Calculated properties

With AM05+SOC, we obtain for Si7Sn3 [I-4m2, #119] (remark: doubtful: the average over energy may be far from the value at the Fermi level itself, and can even change the other way) a DOS near E_F (about ±0.2 eV) of 0.136 states/eV per atom.

Calculations on Pt2Zn2Sn [P-3m1] with HSE (remark: doubtful: it includes the strain energy of another functional's geometry) yield a ΔH_f of -0.51 eV/atom.

Calculations on NiZn2 [P-3m1, #164] with r²SCAN (remark: without LO-TO splitting) yield a highest phonon wavenumber at q = 0 (without LO–TO splitting) of 248 cm⁻¹.

Calculations on ZrNbAl [P63/mmc] with r²SCAN yield a ΔH_f of -0.36 eV/atom.

Calculations on Hg2S5Zn3 [R3m, #160] with HSEsol yield a computed min. direct gap of 1.544 eV.

Calculations on 9R-BaRuO3 [R-3m] (-1.2% uniaxial strain along [11-20]) with r2SCAN+SOC yield an energy relative to the unstrained structure of 0.959 meV/atom and a uniaxial stress (+ tensile, − compressive) of -1.812 GPa.

With HSE, we obtain for C3Hf2Nb [P-3m1, #164] (remark: without LO-TO splitting) a highest phonon wavenumber at q = 0 (without LO–TO splitting) of 670 cm⁻¹.

Calculations on AgGa2LiTe4 [I-42m, #121] with PET-OMAD-S+D3(BJ) (machine-learned potential) (remark: without LO-TO splitting) yield a highest phonon wavenumber at q = 0 (without LO–TO splitting) of 397 cm⁻¹.

Calculations on In2Mg [I4/mcm, #140] with HSEsol yield a DOS near E_F (about ±0.2 eV) of 0.382 states/eV per atom.

Calculations on Ge2SSe2Te [Cm, #8] with HSE06+D3(BJ) yield a computed min. direct gap of 1.528 eV.

Calculations on CuRhScZr [F-43m, #216] with r²SCAN yield a cell volume per atom of 17.2 A^3/atom.

Calculations on PtS2Se4V2 [P3m1, #156] with HSE (remark: doubtful: it includes the strain energy of another functional's geometry) yield a ΔH_f of -0.72 eV/atom.